DFT results

Compound, Symmetry, System, Theory, Remark, Result
NaO9Sr2Ta3, "P-3m1, trigonal", "neutral tantalum vacancy defect (site 1 of 2), 30-atom cell", HSE, -, density of states within about 0.4 eV of the Fermi level 0.251 states/eV per atom
Ag2Ca, "Imma, orthorhombic", "yttrium atom occupying a calcium lattice site, 1 in 8", mBEEF, -, density of states within about 0.4 eV of the Fermi level 0.433 states/eV per atom
CsCu4S3, P4/mmm, "Cl substituting for S (8-fold site), 16.7% Cl", r²SCAN, "doubtful: the average over energy may be far from the value at the Fermi level itself, and can even change the other way", density of states within about 0.4 eV of the Fermi level 0.406 states/eV per atom
GaSiSr, "P-6m2, hexagonal", "indium atom occupying a gallium lattice site, 1 in 8", HSE, -, density of states within about 0.4 eV of the Fermi level 0.306 states/eV per atom
AlZn, "P4/nmm, tetragonal", "neutral zinc-on-aluminum antisite defect, 32-atom cell", r²SCAN, doubtful, density of states within about 0.4 eV of the Fermi level 0.322 states/eV per atom
CuPt3Sc2Si4, "P-4m2, tetragonal", "neutral scandium-on-platinum antisite defect (5-fold site), 40-atom cell", LDA, -, density of states within about 0.4 eV of the Fermi level 0.449 states/eV per atom
B2CrV, "Amm2, orthorhombic", "titanium atom occupying a vanadium lattice site, 1 in 7", HSE12s, -, density of states within about 0.4 eV of the Fermi level 0.312 states/eV per atom
AlBaGe, "P63/mmc, hexagonal", "neutral native barium interstitial, 48-atom cell", HSE03, -, density of states within about 0.4 eV of the Fermi level 0.370 states/eV per atom
In8N5As3, P3m1, "Zn substituting for In (site 2 of 8), 1 in 24", r2SCAN+rVV10, -, density of states within about 0.4 eV of the Fermi level 0.088 states/eV per atom
Al5Ti, "Cmmm, orthorhombic", -, HSE, -, density of states within about 0.4 eV of the Fermi level 0.488 states/eV per atom
Co8MoNiTa2, "P3m1, trigonal", -, HSE03, "doubtful: the cells may be in different spin or electronic states, so their differences needn't come from the stated change", density of states within about 0.4 eV of the Fermi level 0.574 states/eV per atom; spin polarisation near the Fermi level -5.81 %
AlS3Y4, "Cmmm, orthorhombic", "neutral yttrium vacancy defect (next to 2 Al and 4 S), 32-atom cell", GGA-PBEsol, -, density of states within about 0.4 eV of the Fermi level 0.421 states/eV per atom
In4NiPd, "Fmmm, orthorhombic", "neutral palladium vacancy defect, 24-atom cell", r2SCAN+rVV10, -, density of states within about 0.4 eV of the Fermi level 0.423 states/eV per atom
N6TiY5, "C2/m, monoclinic", -, GGA-PBEsol, -, density of states within about 0.4 eV of the Fermi level 0.158 states/eV per atom
Ca2InPd, "P4/mmm, tetragonal", -, vdW-DF-cx, -, density of states within about 0.4 eV of the Fermi level 0.532 states/eV per atom
Al2CoHf2Ir2Ni, "P-4m2, tetragonal", "gold atom occupying an iridium lattice site (site 1 of 2), 1 in 8", r2SCAN+rVV10, doubtful, density of states within about 0.4 eV of the Fermi level 0.368 states/eV per atom; spin polarisation near the Fermi level 29.90 %; net spin moment of the cell 5.859 μB; largest spin moment on one atom 1.528 μB
Pd2P, Cmc21, -, LDA, -, density of states within about 0.4 eV of the Fermi level 0.341 states/eV per atom
TiVAl2, P4/mmm, "Sc substituting for Ti, 1 in 9", r²SCAN, -, density of states within about 0.4 eV of the Fermi level 0.700 states/eV per atom
MnNi5P, P4/mmm, "neutral P-on-Mn antisite, 28-atom cell", r²SCAN, -, density of states within about 0.4 eV of the Fermi level 0.516 states/eV per atom; spin polarisation near the Fermi level 8.08 %; net spin moment of the cell 14.52 μB; largest spin moment on one atom 3.914 μB
Cu2HgGeS2Te2, Fmm2, -, r²SCAN, "doubtful: the average over energy may be far from the value at the Fermi level itself, and can even change the other way", density of states within about 0.4 eV of the Fermi level 0.160 states/eV per atom
Bi2SbSr4, "I-42d, tetragonal", "gallium atom occupying an antimony lattice site, 1 in 4", rev-vdW-DF2, -, density of states within about 0.4 eV of the Fermi level 0.316 states/eV per atom
Ni3Ru5, "P-6m2, hexagonal", -, OFR2, -, density of states within about 0.4 eV of the Fermi level 1.210 states/eV per atom
La16Mg9Y2, "C2/m, monoclinic", close pair, GGA-PBEsol, -, density of states within about 0.4 eV of the Fermi level 1.189 states/eV per atom; interaction energy of the pair (negative for attraction) -0.013 eV
AlMgRh2, "P4/mmm, tetragonal", "indium atom occupying a magnesium lattice site, 1 in 8", r2SCAN+SOC, -, density of states within about 0.4 eV of the Fermi level 0.268 states/eV per atom
Mo2S7SeV2, "P1, triclinic", "antimony atom occupying a sulfur lattice site (site 1 of 7), 1 in 14", HSE06+D3(BJ), -, density of states within about 0.4 eV of the Fermi level 0.289 states/eV per atom
MgPt4ScSi2, "Amm2, orthorhombic", -, GGA-PBEsol, -, density of states within about 0.4 eV of the Fermi level 0.299 states/eV per atom
Al2C3Hf8N3, "P-3m1, trigonal", -, r2SCAN+D3(BJ)-ATM, -, density of states within about 0.4 eV of the Fermi level 0.240 states/eV per atom
NiPtV6, "Pm-3, cubic", -, SCAN+rVV10, -, density of states within about 0.4 eV of the Fermi level 1.149 states/eV per atom
Ag7Au3In2, "P3m1, trigonal", -, r²SCAN, -, density of states within about 0.4 eV of the Fermi level 0.307 states/eV per atom
AuCu2In, I-4m2, "Pt substituting for Au, 1 in 9", GGA-PBEsol, -, density of states within about 0.4 eV of the Fermi level 0.306 states/eV per atom
AgAuZr6, "I4/mmm, tetragonal", -, r²SCAN, -, density of states within about 0.4 eV of the Fermi level 0.804 states/eV per atom
Ge2HfTa2Ti, "I4mm, tetragonal", -, GGA-PBEsol, -, density of states within about 0.4 eV of the Fermi level 0.537 states/eV per atom